| Formula | Space group | System | Method | Remark | Result |
|---|---|---|---|---|---|
| WO3 | P4/mmm | neutral O vacancy (site 2 of 2), under -1% of biaxial strain in the (001) plane, 32-atom cell | DFT-PBEsol | - | average nearest-neighbor outward relaxation at the defect site 0.135 Å; maximum host-atom displacement 0.207 Å |
| BaAl₄ | I4/mmm, no. 139 | neutral Al monovacancy (4-fold site), 25-atom supercell at +1.5% (001) epitaxial strain | DFT (LDA) | doubtful | average nearest-neighbor outward relaxation at the defect site -0.044 Å |
| InGaSeTe | P3m1 | neutral Se-on-Te antisite (next to 3 Ga), 32-atom cell | PBE+D3(BJ) | - | average nearest-neighbor outward relaxation at the defect site -0.065 Å; maximum host-atom displacement 0.066 Å |
| Si₂CO₆ | C2, no. 5 | neutral O monovacancy (site 3 of 3), supercell size: 36 atoms | DFT-PBEsol | - | average nearest-neighbor outward relaxation at the defect site -0.251 Å; maximum host-atom displacement 0.358 Å |
| Si₂CGe | R3m, no. 160 | neutral C-on-Ge antisite defect (site 1 of 2), supercell size: 32 atoms | DFT-PBE | - | average nearest-neighbor outward relaxation at the defect site -0.389 Å; maximum host-atom displacement 0.948 Å |
| Zn2SSe | R3m | neutral S vacancy, 28-atom cell | DFT-PBEsol | - | average nearest-neighbor outward relaxation at the defect site -0.209 Å; maximum host-atom displacement 0.695 Å |
| WC-type NbN | P-6m2 | neutral Nb vacancy, 36-atom cell | DFT-r2SCAN | - | average nearest-neighbor outward relaxation at the defect site 0.112 Å; maximum host-atom displacement 0.164 Å |
| spinel NiCr₂O₄ | Fd3̄m, no. 227 | neutral Cr-on-Ni antisite defect, supercell size: 28 atoms | DFT-r2SCAN | - | average nearest-neighbor outward relaxation at the defect site 0.016 Å; maximum host-atom displacement 0.042 Å |